{"formula": "Ag3BiSe4", "sg": "I-42m", "xc": "r2SCAN+rVV10", "density [g/cm³]": 6.34, "energy above competing phases [meV/atom]": 148, "cohesive energy [eV/atom]": 2.93, "states at Fermi level [per eV per atom]": 0.45}
{"formula": "tetragonal ordered Mg0.6Hg0.4Se", "sg": "I-4m2, No. 119", "xc": "r²SCAN", "electronic permittivity by r2SCAN": 6.31}
{"formula": "BaSm2O4", "sg": "Pnma", "xc": "r²SCAN", "elongation of the equilibrium shape": 1.132, "flatness of the equilibrium shape": 1.11, "share of the equilibrium shape on its main form of face [%]": 24, "mean surface energy of the equilibrium shape [J/m²]": 1.01, "formation energy of a 5 nm particle [eV per atom]": -3.344, "sphericity of the equilibrium shape": 0.93}
{"formula": "monoclinic In15P8RuSb8", "sg": "C2, No. 5", "xc": "r2SCAN+rVV10", "calculated band gap [eV]": 0.00}
{"formula": "(111)-oriented orthorhombic B3CNb3 surface", "sg": "Cmcm, No. 63", "xc": "r²SCAN", "work function [eV]": 4.06}
{"formula": "Mn3Ge5", "sg": "P-4n2", "xc": "r²SCAN", "magnetic moment [μB/atom]": 0.00}
{"formula": "tetragonal Au2SrZn4", "sg": "P4_2/mnm, No. 136", "xc": "r²SCAN", "calculated band gap [eV]": 0.00}
{"formula": "(110)-oriented cubic CuGaSr surface", "sg": "P2_13, No. 198", "xc": "r2SCAN+rVV10", "work function [eV]": 2.67}
{"formula": "Lu2GeTe", "sg": "I41/amd", "case": "(100) surface", "xc": "r2SCAN+rVV10", "work function [eV]": 3.98}
{"formula": "(230)-oriented monoclinic GeIn2MgN4 surface", "sg": "Pc, No. 7", "xc": "r²SCAN", "remark": "may be polar", "surface energy [J/m2]": 1.68}
{"formula": "monoclinic IrZnZr2", "sg": "P2_1/m, No. 11", "xc": "r²SCAN", "formation energy [eV/atom]": -0.69}
{"formula": "monoclinic MnO4Ta", "sg": "P2/c, No. 13", "case": "ion: O, by: vacancy, directions: 1", "xc": "a search for hops corrected in HSE06 (with a learned potential, which alone relaxed some or all structures)", "remark": "here with no correction for the supercell's size", "migration barrier for O by vacancies along the easiest path, by HSE06 [eV]": 1.10}
{"formula": "Cu2Al2Te3S", "sg": "C2", "xc": "r2SCAN+rVV10", "density [g/cm³]": 5.04, "energy above competing phases [meV/atom]": 33, "cohesive energy [eV/atom]": 3.80}
{"formula": "Tm2InTe", "sg": "R-3m", "xc": "r²SCAN", "volume [Å³/atom]": 28.2}
{"formula": "monoclinic Li2Se3Sn2", "sg": "C2/m, No. 12", "xc": "r2SCAN+rVV10", "magnetic moment [μB/atom]": 0.00}
{"formula": "BaRuP", "sg": "P4/nmm", "xc": "r2SCAN+rVV10", "formation energy [eV/atom]": -0.97}
{"formula": "trigonal Ca2O3Ra", "sg": "P-3m1, No. 164", "xc": "r²SCAN", "volume [Å³/atom]": 16.6}
{"formula": "Sm2(CN2)3", "sg": "R-3c", "xc": "r²SCAN", "shear modulus [GPa]": 18, "Young's modulus [GPa]": 51}
{"formula": "(100)-oriented FeB-type PtY surface", "xc": "RPA, on RPBE's structures", "adsorption energy of H in the RPA [eV]": -0.29}
{"formula": "orthorhombic CdInSbTe", "sg": "Pmm2, No. 25", "xc": "HSE06", "calculated band gap [eV]": 0.62}
{"formula": "monoclinic AlCuSSe", "sg": "Cc, No. 9", "xc": "an optimally tuned hybrid (PBE-based, with a spin-orbit correction)", "calculated excess of the least direct gap over the band gap, by the optimally tuned hybrid [eV]": 0.00}
{"formula": "Mo", "sg": "Im-3m", "experiment": "density = 10.2 g/cm³ (bcc, 298 K), cohesive energy = 6.81 eV per atom (bcc)", "xc": "r2SCAN+rVV10", "density [g/cm³]": 10.26, "cohesive energy [eV/atom]": 6.00, "states at Fermi level [per eV per atom]": 0.55}
{"formula": "rhombohedral Cr2O8PbTl2", "sg": "R-3m, No. 166", "xc": "r2SCAN+rVV10", "magnetic moment [μB/atom]": 0.00}
{"formula": "orthorhombic Ir3Ru5", "sg": "Pmm2, No. 25", "xc": "r²SCAN", "elongation of the equilibrium shape": 1.06, "flatness of the equilibrium shape": 1.008, "share of the equilibrium shape on its main form of face [%]": 36, "mean surface energy of the equilibrium shape [J/m²]": 2.97, "formation energy of a 5 nm particle [eV per atom]": 0.300, "sphericity of the equilibrium shape": 0.94}